* wolframite InTaO4 in P2/c, In on Ta's site: r²SCAN with HSE06 band edges (remark: further charges may be stable) emission width at 300 K (electron capture at charge -1) 0.63 eV
* ZnAl10O16 (zinc aluminum oxide) in R3m, no. 160, Ni incorporated on the Zn sublattice: r²SCAN with HSE06 band edges (remark: further charges may be stable) emission width at 300 K (electron capture at charge +1) 0.71 eV
* In3AsP2 in Cc, no. 9, C incorporated on the P sublattice, site 4a: 0.38 0.42 0.13: r²SCAN+rVV10 with HSE06 band edges transition level above valence band (0/-1) 0.03 eV, transition level below conduction band (0/-1) 1.04 eV
* Al5O3N3 in Pmm2, no. 25, (010) surface plane, terminated by AlN over AlN and O and, on the other side, terminated by AlN over O: r²SCAN mean surface energy 2.40 J/m², filled surface states above valence top 0.18 eV, empty surface states below conduction bottom 0.86 eV, mean tensile surface stress averaged over directions -2.6 N/m
* CaV0.75Rh0.25O3 in Pnma, no. 62, disordered solid solution: r²SCAN+U mean nearest neighbour distances (V–O) 1.92 Å, mean nearest neighbour distances (Rh–O) 2.02 Å
* Ir3Si5 in P21/c, Al on Si's site, site 4e at 0.14 0.11 0.89: DD-RSH-CAM transition level above valence band (0/-1) 0.01 eV, transition level below conduction band (0/-1) 1.30 eV
* NiGeO3 in R-3, no. 148, (0001) surface plane, terminated by Ni over 3 O: r²SCAN+U computed gap at face 3.05 eV
* wurtzite ZnSe, Cu incorporated on the Zn sublattice: HSE06 (remark: further charges may be stable) transition level above valence band (0/-1) 0.67 eV, transition level below conduction band (0/-1) 1.78 eV; vs experimental value: ZnSe (F-43m): defect level above the valence band = 650 meV (for Cu, acceptor), defect level below the conduction band = 1.98 eV (single crystal, for Cu, acceptor, Cu on Zn site, singly negative to neutral)
* AgScP2S6 in P-31c, no. 163, As incorporated on the S sublattice: r²SCAN+rVV10 with HSE06 band edges unpaired electrons (charge +1) 0.00, unpaired electrons (charge 0) 1, unpaired electrons (charge -1) 0.00
* ZrO2 (zirconium oxide) in P4_2/nmc, no. 137, La incorporated on the Zr sublattice, growth conditions giving the lowest defect formation energy: r²SCAN with HSE06 band edges formation energy with Fermi level in mid gap 0.82 eV
* Mg2CdTe3 (magnesium cadmium telluride) in Cc, no. 9, vanadium incorporated on the Mg sublattice, 4a site (0, 0.08, 0), most favorable growth conditions for the defect: r²SCAN+rVV10 with HSE06 band edges formation energy with Fermi level at valence band top (charge +3) 0.87 eV, formation energy with Fermi level at valence band top (charge +2) 0.25 eV, formation energy with Fermi level at valence band top (charge +1) 0.01 eV, formation energy with Fermi level at valence band top (charge 0) 1.16 eV, formation energy with Fermi level at valence band top (charge -1) 3.90 eV, formation energy with Fermi level at valence band top (charge -2) 7.42 eV
* β-Si3N4 in P6_3/m, no. 176, Ge incorporated on the Si sublattice next to Mg incorporated on the Si sublattice: HSE06 (remark: Ge_Si–Mg_Si(-4) has rearranged away from the named sites; some electrons of Ge_Si–Mg_Si(-4) may be the host's own; Ge_Si–Mg_Si(-4) may not be converged) binding energy (positive if they attract) (Ge_Si(-2) + Mg_Si(-2) → Ge_Si–Mg_Si(-4)) -1.33 eV